Q: What does PBEsol give for Li2CdIn (F-43m)?
A: The wavenumber of the lowest-lying optical phonon at the Brillouin zone centre (negative if imaginary) is 124.2 cm⁻¹.

Q: What does PBEsol give for Al₃Co₃TaW (Pmm2, no. 25)?
A: The magnetic moment per atom is 0.09 Bohr magnetons per atom.

Q: What does PBEsol give for neptunium trihydride (P-3m1, no. 164) (+3.6% biaxial strain in the (0001) plane) (remark: doubtful: the result may have an error that comes from the set-up or the analysis)?
A: The highest spin magnetic moment among all atomic sites is 2.852 Bohr magnetons.

Q: What does TASK give for RbYO2 (P63/mmc) (at 10 GPa)?
A: The calculated band gap is 5.56 eV.